crystal & system & functional & remark & result \\
\hline
Cl-capped silicon (100)-(2×1) surface, one Cl on each atom of the dimers & reaction Mo(CO)6 → Mo(CO)5* + CO, 1.18 nm² supercell, gas pressure 10 Pa & transition-state theory on HSE06-D3(BJ)//r2SCAN+rVV10 & r2SCAN+rVV10 missed its lab check on sticking probabilities & log10 of the net rate per site in s⁻¹ at 150 °C, ignoring competing reactions -13.1; log10 of the net rate per site in s⁻¹ at 250 °C, ignoring competing reactions -10.4; log10 of the net rate per site in s⁻¹ at 350 °C, ignoring competing reactions -8.6; log10 of the net rate per site in s⁻¹ at 450 °C, ignoring competing reactions -7.2 \\
a-SiO$_2$ slab with 4.1 surface OH per nm² & reaction O-H* + Hf(OtBu)4 → O-Hf(OtBu)3* + tBuOH (Hf(OtBu)4 = tetrakis(tert-butoxo)hafnium) at a full inhibitor layer of trimethoxy(propyl)silane (bound by Si(nPr)(OMe)3 + H* → SiC5H13O2* + CH4O; 2.8 per nm²), less one molecule per cell,, 1.45 nm² supercell, gas pressure 10 Pa & transition-state theory on rev-vdW-DF2//r2SCAN+rVV10 & not checked against measurements; crowded by its periodic images; one patch of a glass that a learned potential made; the slab has a lower form; with estimated vibrations & log10 of the net rate per site in s⁻¹ at 150 °C, ignoring competing reactions -21.4; log10 of the net rate per site in s⁻¹ at 250 °C, ignoring competing reactions -19.1; log10 of the net rate per site in s⁻¹ at 350 °C, ignoring competing reactions -17.4 \\
amorphous HfO2 with 6.7 OH per nm² & reaction O-H* + Hf(NMe2)4 → O-Hf(NMe2)3* + HNMe2 (Hf(NMe2)4 = tetrakis(dimethylamido)hafnium) at a full inhibitor layer of methoxytrimethylsilane (bound by SiMe3(OMe) + H* → SiC3H9* + CH4O; 2.5 per nm²), less one molecule per cell,, 1.19 nm² cell, gas at 10 Pa & transition-state theory on optB88-vdW//r2SCAN+rVV10 & not checked against measurements; from a constrained structure, not a true saddle; one patch of a glass that a learned potential made; with estimated vibrations & log10 of the net rate per site in s⁻¹ at 150 °C, ignoring competing reactions 4.1; log10 of the net rate per site in s⁻¹ at 250 °C, ignoring competing reactions 3.9; log10 of the net rate per site in s⁻¹ at 350 °C, ignoring competing reactions 2.9 \\
bare Ru(0001) & reaction [C2H5O]* + Ru(tmm)(CO)3 → [C2H5O]Ru(tmm)(CO)2* + CO (Ru(tmm)(CO)3 = tricarbonyl(trimethylenemethane)ruthenium) at a full inhibitor layer of ethanol (bound by EtOH → C2H5O* + ½ H2; 5.7 per nm²), less one molecule per cell,, 1.57 nm² cell, gas at 10 Pa & transition-state theory on rev-vdW-DF2//r2SCAN+rVV10 & not checked against measurements; from a constrained structure, not a true saddle; the top may be a constrained point on the way into the layer; with estimated vibrations & log10 of the net rate per site in s⁻¹ at 150 °C, ignoring competing reactions -5.5; log10 of the net rate per site in s⁻¹ at 250 °C, ignoring competing reactions -4.8; log10 of the net rate per site in s⁻¹ at 350 °C, ignoring competing reactions -4.2 \\
amorphous Ta2O5 with 4.7 OH per nm² & reaction [C2H3O2]H* + HfCl4 → [C2H3O2]HfCl3* + HCl at a full inhibitor layer of acetic acid (bound by AcOH + OH* → C2H3O2* + H2O; 3.9 per nm²), 1.27 nm² cell, gas at 10 Pa & transition-state theory on HSE06-D3(BJ)//r2SCAN+rVV10 & not checked against measurements; an unconfirmed saddle; one patch of a glass that a learned potential made; the slab has a lower form; with estimated vibrations & log10 of the net rate per site in s⁻¹ at 150 °C, ignoring competing reactions -4.3; log10 of the net rate per site in s⁻¹ at 250 °C, ignoring competing reactions -1.0; log10 of the net rate per site in s⁻¹ at 350 °C, ignoring competing reactions 1.3 \\
bare TiN(100) slab & reaction HCOOH → O2CH* + H* (by O-H scission, with the H going to the surface's N), 1.16 nm² supercell, gas pressure 10 Pa & transition-state theory on r2SCAN+rVV10 & this method missed its lab check on sticking probabilities; the product can fall back, so it assumes a further step that takes 1 s & log10 of the net rate per site in s⁻¹ at 150 °C, ignoring competing reactions 4.6; log10 of the net rate per site in s⁻¹ at 250 °C, ignoring competing reactions 4.2; log10 of the net rate per site in s⁻¹ at 350 °C, ignoring competing reactions 1.7; log10 of the net rate per site in s⁻¹ at 450 °C, ignoring competing reactions -0.3 \\
bare Cu(111) & reaction phenol → OPh* + H* (by O-H scission), 0.88 nm² cell, gas at 10 Pa & transition-state theory on rev-vdW-DF2//r2SCAN+rVV10 & this method missed its lab check on sticking probabilities; assumes that the H is carried off & log10 of the net rate per site in s⁻¹ at 150 °C, ignoring competing reactions -1.1; log10 of the net rate per site in s⁻¹ at 250 °C, ignoring competing reactions -0.9; log10 of the net rate per site in s⁻¹ at 350 °C, ignoring competing reactions -0.8; log10 of the net rate per site in s⁻¹ at 450 °C, ignoring competing reactions -0.7 \\
bare TiSi$_2$(001) in the C54 phase & reaction MoO2Cl2 → MoO2Cl* + Cl* at a full inhibitor layer of pyridine (bound by pyridine → C5H4N* + H*; 3.8 per nm²), less one molecule per cell,, 1.57 nm² supercell, gas pressure 10 Pa & transition-state theory on rev-vdW-DF2//r2SCAN+rVV10 & not checked against measurements; from a constrained structure, not a true saddle; other bonds change too; the slab has a lower form; with estimated vibrations & log10 of the net rate per site in s⁻¹ at 250 °C, ignoring competing reactions 4.2; log10 of the net rate per site in s⁻¹ at 400 °C, ignoring competing reactions 4.2; log10 of the net rate per site in s⁻¹ at 550 °C, ignoring competing reactions 4.1 \\